Calculated properties

Within HSE06 hybrid DFT, the S–W complex (S_{O}–W_{Hf}) in monoclinic hafnium dioxide in P2₁/c, #14 (charge -1, spin 3/2, on the O site with 3 Hf at a mean 2.08 Å, about C1 symmetry, nucleus: W with 5 O at 2.02 to 2.20 Å and 1 S at 2.29 Å, part of the defect and with the most spin) (remark: transition-metal guests' couplings missed their lab check; the orbital term is left out, and may be large; the isotropic part lacks core polarization; in a test radical the isotropic part was over 25% off the all-electron value) is found to have an axial part b of the tungsten-183 hyperfine interaction (A∥ = a_iso + 2b) of 1.52 MHz.